First-principles data

| Crystal | Symmetry | Method | B/G ratio | Longitudinal sound velocity [km/s] | S-wave velocity V_S [km/s] | Mean acoustic wave velocity [km/s] | Θ_D [K] | Minimum lattice thermal conductivity [W m-1 K-1] |
|---|---|---|---|---|---|---|---|---|
| Ba₂FeInO₅ | No. 36 | r2SCAN+U | 2.41 | 4.56 | 2.36 | 2.64 | 312 | 0.82 |